Simulation summary

* Pb4Zr3TiO12 (P1): r²SCAN elastic constant C45 1.0 GPa, elastic constant C46 -1.8 GPa, elastic constant C56 29.5 GPa
* monoclinic F4 O2 Rb2 Ru1 (C2/m), Mössbauer hyperfine parameters of 99Ru: r²SCAN δIS (Ru, rel. to Ru metal) 0.13 mm/s, quadrupolar coupling constant at the Ru nucleus -1.04 mm/s, principal EFG component Vzz at the Ru site -13.4 ×10²¹ V/m², Ru-site field-gradient asymmetry parameter 0.07